First-principles data

Calculations on the (010) facet of orthorhombic rubidium tetrafluoroberyllate (Rb2BeF4) (Pnma) (top layer F, then Rb2BeF2, from the bulk band edges) with HSE yield an EA of 0.03 eV.

Calculations on the (001) facet of monoclinic Cu2NiSiO5 (C2/m) (top layer O, then 2 Cu, from the bulk band edges) with HSE yield an EA of 3.18 eV.

With HSE, we obtain for the (-111) facet of triclinic CuB2S4O16 (P-1) (top layer a half layer of O, then 2 O, B, O, a half layer of O and O, from the bulk band edges) an EA of 5.83 eV.

With r²SCAN, we obtain for the (010) facet of monoclinic MgZn2Se3 (Cc) (top layer MgZnSe2, then MgZnSe2, from the bulk band edges) an EA of 3.75 eV.

Calculations on the (100) facet of monoclinic BaPdF5 (C2/c) (top layer F, then F and BaPdF, from the bulk band edges) with r²SCAN yield an EA of 6.63 eV.

With r²SCAN, we obtain for the (101) facet of tetragonal Ba2TmCu3O6 (P4/mmm) (top layer CuO, then Ba, from the bulk band edges) (remark: 4f levels left out) an EA of 3.49 eV.

Calculations on the (010) surface of BaSr4O5 (C2/m) (ending in BaSr4O5 over BaSr4O5, from the bulk band edges) with r²SCAN yield an EA of 0.29 eV.

Calculations on the (11-1) surface of AgTiO(AsO4) (C2/c) (ending in Ag over O, from the bulk band edges) with HSE yield an EA of 4.66 eV.

With HSE, we obtain for the (110) surface of (NH4)2VOF4 (Pna21) (ending in H (out of NH2O) over NHO (out of NH2O) and HF, from the bulk band edges) an EA of 2.23 eV.

Calculations on the (20-1) surface of monoclinic GaAlO3 (C2/m) (ending in Ga over O, from the bulk band edges) with r²SCAN yield an EA of 4.18 eV.

With HSE, we obtain for the (112) surface of AgCu2PS4 (I-42m) (ending in S over AgCu2P, from the bulk band edges) an EA of 3.95 eV.

Calculations on the (001) facet of triclinic Bi2AlSe2BrCl4 (P-1) (top layer a half layer of Cl, then Al, 2 Cl, a half layer of Cl and Se, from the bulk band edges) with HSE yield an EA of 6.23 eV.

With HSE, we obtain for the (01-1) surface of HfTi3O8 (P-1) (ending in TiO over half a plane of O and 2 O, from the bulk band edges) an EA of 4.39 eV.

With r2SCAN+U, we obtain for the (001) facet of monoclinic La2Ni2O5 (C2/c) (top layer a half layer of O, then a half layer of O and La2O, from the bulk band edges) an EA of 1.94 eV.

With HSE, we obtain for the (101) surface of Cd2Zn2Te3Se (C2) (ending in Cd2Zn2Te3Se over Cd2Zn2Te3Se, from the bulk band edges) an EA of 4.00 eV.

Calculations on the (11-1) facet of monoclinic BiMoO4F (C2/m) (top layer O, then Mo, O and 2 O, from the bulk band edges) with r²SCAN yield an EA of 4.82 eV.

With r²SCAN, we obtain for the (010) facet of orthorhombic potassium amidosulfonate (KNH2SO3) (Pbcm) (top layer 2 O, then 2 H, from the bulk band edges) an EA of 1.45 eV.

Calculations on the (100) facet of cubic Ba2TaMoO6 (Fm-3m) (top layer Ba2O2, then TaMoO4, from the bulk band edges) with HSE yield an EA of 0.36 eV.

With HSE, we obtain for the (111) facet of cubic AlNb4Te4Se4 (F-43m) (top layer Al, then Se, from the bulk band edges) an EA of 4.80 eV.

Calculations on the (11-20) facet of rhombohedral CdAl4Sb4S (R3m) (top layer CdAl4Sb4S, then CdAl4Sb4S, from the bulk band edges) with r2SCAN+rVV10 yield an EA of 4.06 eV.

With r2SCAN+rVV10, we obtain for the (110) facet of cubic Pb3P2S8 (P2_13) (top layer S, then a half layer of Pb2S4, S, P, S, Pb, Pb and S, from the bulk band edges) an EA of 3.58 eV.

Calculations on the (11-1) facet of monoclinic Be2Ge2AsP3 (C2) (top layer BeP, then GeP, from the bulk band edges) with r²SCAN yield an EA of 4.36 eV.

With HSE, we obtain for the (110) surface of Y3Cu3Sb4 (I-43d) (ending in half a plane of Sb over YCu, from the bulk band edges) an EA of 4.30 eV.

Calculations on the (001) facet of tetragonal Ba2MnTaO6 (I4/mmm) (top layer O, then 2 Ba, from the bulk band edges) with r2SCAN+U yield an EA of 2.14 eV.